Simulation summary

harmonic transition-state theory on optB88-vdW//rev-vdW-DF2 gives the reaction SiF2I* → SiFI* + F* on Si-terminated ZrSi2(021) (axes c < a < b) (remark: the same calculation in rev-vdW-DF2 missed its lab check on barriers) a log10 of the forward rate constant in s⁻¹ at 200 °C of 2.4, a log10 of the forward rate constant in s⁻¹ at 300 °C of 4.2, a log10 of the forward rate constant in s⁻¹ at 400 °C of 5.4 and a log10 k_b (s⁻¹ per site, unit coverages) at 300 °C of 3.3. DD-RSH-CAM gives a Sb-on-Be substitution (Sb_Be) in alpha-beryllium oxide (remark: a charge may not be stable; the host's gap may be too wide) a (3+/2+) defect level above the top of the valence band of 4.58 eV, a (3+/2+) defect level below the bottom of the conduction band of 7.10 eV, a (2+/+) defect level above the top of the valence band of 4.65 eV, a (2+/+) defect level below the bottom of the conduction band of 7.03 eV, a (-/2-) defect level above the top of the valence band of 8.90 eV and a (-/2-) defect level below the bottom of the conduction band of 2.78 eV. r²SCAN+rVV10 on rev-vdW-DF2 geometries predicts that an ordered monolayer of the phosphonic acid C8H19O3P (R-PO(OH)2 → RPO3H* + ½ H2, R = octyl) on bare Ir(111) (5.24 molecules per nm², 1 per cell) (remark: not checked against measurements; a thicker slab probably binds a little more strongly) has an energy of reaction per attached molecule starting from the unfunctionalised substrate and the gas (negative if downhill) of -2.06 eV. rev-vdW-DF2 predicts that Cu(111) with one top-layer Cu atom replaced by I (I moves off-site on relaxation) (remark: this method missed its lab check on pure metals) has an I-for-Cu substitutional energy with μ(I) = E(HI, gas) − ½E(H2, gas) and μ(Cu) = E(solid Cu) per atom of -1.21 eV and a solute segregation energy (zero at the corresponding site 4.1 Å deep, negative where this site is more stable) of -3.62 eV.